Calculated properties

LiSH (space group R3m, no. 160) by r²SCAN+rVV10 -> calculated E_g 4.32 eV
matlockite-type PbIF by an optimally tuned hybrid with spin-orbit coupling -> calculated E_g 2.86 eV
OsSiS (space group Pmn21, no. 31) by r2SCAN -> calculated E_g 0.87 eV
CaB2O3F2 (space group C2, no. 5) by HSE06 -> calculated E_g 7.98 eV
Ta9O21(PO4) (space group I-4) by HSE06 -> calculated E_g 4.34 eV
Pb6GaK2 (space group P-3m1, no. 164) by r2SCAN -> calculated E_g 0.00 eV
AlInAg2Te4 (space group I-4, no. 82) by HSE06 -> calculated E_g 1.52 eV
thortveitite-type Sc2Si2O7 by r2SCAN -> calculated E_g 4.95 eV